| formula | case | method | remark | result |
|---|---|---|---|---|
| bare (101)-oriented anatase TiO2 substrate | ordered monolayer of the phosphonic acid C10H6F17O3P (R-PO(OH)2 → RPO3H* + H*, R = 1H,1H,2H,2H-perfluorodecyl, H* on a surface anion), Γ = 2.07 molecules nm⁻², 2/cell | rev-vdW-DF2 | this kind of calculation missed its lab check; such changes were mostly too negative | change in work function on coating (the step in the vacuum level, with no band bending) 0.03 eV |
| clean W(110) | ordered monolayer of the sulfonic acid C6H6O3S (R-SO3H → RSO3* + ½ H2, R = phenyl), Γ = 4.04 molecules nm⁻², 2/cell | BEEF-vdW on rev-vdW-DF2 geometries | this kind of calculation missed its lab check; such changes were mostly too negative | change in work function on coating -3.03 eV |
| bare monoclinic HfO2(-111) | ordered monolayer of the phosphonic acid C8H19O3P (R-PO(OH)2 → RPO3H* + H*, R = octyl, H* on a surface anion), 4.58 molecules per nm², 2 per cell | r2SCAN+rVV10 on rev-vdW-DF2 geometries | this kind of calculation missed its lab check; such changes were mostly too negative; a proton has passed between the heads, so the equation gives their average form | change in work function on coating (the step in the vacuum level, with no band bending) -1.37 eV |
| pristine α-Al2O3(0001) | ordered monolayer of the amine C4H11N (R-NH2 → RNH2*, R = butyl), Γ = 2.56 molecules nm⁻², 1/cell | r2SCAN+rVV10 on rev-vdW-DF2 geometries | this kind of calculation missed its lab check; such changes were mostly too negative | change in work function on coating (the step in the vacuum level, with no band bending) -1.47 eV |
| clean Ru(0001) | ordered monolayer of the carboxylic acid C13H26O2 (R-COOH → RCOO* + ½ H2, R = dodecyl), Γ = 4.54 molecules nm⁻², 2/cell | BEEF-vdW on rev-vdW-DF2 geometries | this kind of calculation missed its lab check; such changes were mostly too negative | change in work function on coating -1.32 eV |
| α-cristobalite SiO2(101) with 4.9 single silanols per nm² | ordered monolayer of the silanetriol C6H3F5O3Si (O-H* + R-Si(OH)3 → O-Si(OH)2R* + H2O, R = pentafluorophenyl), 2.45 molecules per nm², 1 per cell | r2SCAN+rVV10 on rev-vdW-DF2 geometries | this kind of calculation missed its lab check; such changes were mostly too negative; the silanes aren't cross-linked | change in work function on coating (the step in the vacuum level, with no band bending) 0.63 eV |
| bare Mo(110) | ordered monolayer of the phosphonic acid C11H23O3P (R-PO(OH)2 → RPO3H* + ½ H2, R = undec-10-enyl), 4.77 molecules per nm², 1 per cell | r2SCAN+rVV10 on rev-vdW-DF2 geometries | this kind of calculation missed its lab check; such changes were mostly too negative | change in work function on coating -2.43 eV |
| clean Pt(111) | ordered monolayer of the thiol C8H18S (R-SH → RS* + ½ H2, R = octyl), Γ = 4.28 molecules nm⁻², 2/cell | BEEF-vdW on rev-vdW-DF2 geometries | this kind of calculation missed its lab check; such changes were mostly too negative | change in work function on coating -2.06 eV |
| bare Cu(111) | ordered monolayer of the thiol C10H5F17S (R-SH → RS* + ½ H2, R = 1H,1H,2H,2H-perfluorodecyl), 3.04 molecules per nm², 1 per cell | optB88-vdW on rev-vdW-DF2 geometries | this kind of calculation missed its lab check; without the metal adatoms that real thiolates bind; such changes were mostly too negative; noisy by about 0.05 eV | change in work function on coating 0.12 eV |
| clean Cu2O(111) surface | ordered monolayer of the carboxylic acid C13H10O2 (R-COOH → RCOO* + H*, R = biphenyl-4-yl, H* on a surface anion), Γ = 3.23 molecules nm⁻², 1/cell | optB88-vdW on rev-vdW-DF2 geometries | this kind of calculation missed its lab check; such changes were mostly too negative; a non-stoichiometric surface may be more stable; protons moved, so the layer isn't quite the equation's product; includes a rearrangement of the surface | change in work function on coating (the step in the vacuum level, with no band bending) -1.57 eV |
| clean TiN(100) surface | ordered monolayer of the thiol C8H18S (R-SH → RS* + ½ H2, R = octyl), Γ = 3.2 molecules nm⁻², 2/cell | optB88-vdW on rev-vdW-DF2 geometries | this kind of calculation missed its lab check; such changes were mostly too negative; noisy by about 0.05 eV | change in work function on coating 1.01 eV |